DFT results

r2SCAN run on the hcp Ru(0001) / 7.2 N atoms per nm² / CsCl-type RuAl(110) junction, listed from the bottom up, matched at 15:8 surface cells, strained by up to 2%, close-packed rows parallel (remark: an idealized interface; a lower structure may exist) finished: areal Bader charge density of the N = -9.8 e/nm²
r2SCAN run on interface between two C11b MoSi2(110) slabs with an interlayer of 7.1 N atoms per nm², sequence from the lowest layer up, close-packed atomic rows parallel to each other (remark: an idealized interface) finished: areal Bader charge density of the N = -15.8 e/nm²
r2SCAN run on the CsCl-type NiAl(110) / 3.4 N atoms per nm² / CsCl-type NiAl(110) junction, listed from the bottom up, close-packed rows parallel (remark: an idealized interface) finished: areal Bader charge density of the N = -8.0 e/nm²